Compound; Symmetry; Case; Method; Result; experimental value
TlNbSe₂; P-6m2; -; r²SCAN; bulk modulus B 61 GPa; -
LiLaO2; P21/c; compare: mixture; GGA-PBEsol; "GGA-PBEsol atomic volume 12.80 Å3/atom; E_f (PBEsol) -2.862 eV per atom"; -
NaSrYI₆; P-31c; -; GGA-PBE; bulk modulus B 11 GPa; -
CoNi₃Ge₃Sb; Pm; -; r²SCAN; formation enthalpy -0.2 eV per atom; -
Li₂NiCoO₄; Imma; -; r²SCAN; atomic volume 8 Å3/atom; -
LiClO₄·H₂O; P1; -; r2SCAN+rVV10; formation enthalpy -0.8 eV per atom; LiClO4(H2O)1 (phase not stated): formation enthalpy = -0.8027 eV/atom (298 K)
K₂Co₂O₅; R-3m; -; r2SCAN+U; crystal density 3.19 g/cm3; -
strontium dichloride; P-3m1; -; vdW-DF3-opt2; formation enthalpy -2.6 eV per atom; SrCl2 (cubic, Fm-3m): formation enthalpy = -828.9 kJ/mol (298 K)
Cs2WSe4; Fd-3m; -; HSE06; calculated smallest direct gap 3.09 eV; -
Co2ZrPb; Fm-3m; -; r²SCAN; "largest site-resolved magnetic moment 1.27 μB; J_s 0.36 T; unsigned degree of spin polarisation at E_F 89 %; energy change from FM to the most stable non-FM ordering 109 meV per magnetic atom"; -
K₅Co₂Fe₃O₁₀; I-42d; -; r2SCAN linear response, mean field; T_N^MFA (linear response) 1376 K; -
LiSiBO₄; I-4; -; GGA-PBE; "crystal density 2.68 g/cm3; energy above the convex hull of competing phases 2 meV/atom; cohesive energy (E_coh) 6.12 eV per atom"; -